r²SCAN+rVV10 run on amorphous HfO₂ after Cl-for-OH substitution at 3.3 nm⁻², from an initial OH coverage of 6.7 nm⁻², 1.20 nm² surface cell (remark: a rebuilt layer, which a real surface needn't reach; from a provisional projection; one patch of a glass that a learned potential made) finished: ICOHP_avg,before of retained Hf–O back bonds for surface Hf that ends up bonded to 1 added Cl = -4.40 eV, post-modification mean ICOHP of surviving back bonds to O at surface Hf bonded to 1 added Cl = -4.40 eV